Simulation summary

## the product complex of the gas-phase ligand exchange Cu(P(CH3)3)(acac) + Al(CH3)3 → Cu(P(CH3)3)(CH3) + Al(acac)(CH3)2, singlet; acac: acetylacetonate
ωB97X-D3(BJ) results
Al–O distance (bond formed in the reaction): 1.84 Å
MBO(Al–O) for the bond formed during the reaction: 1.37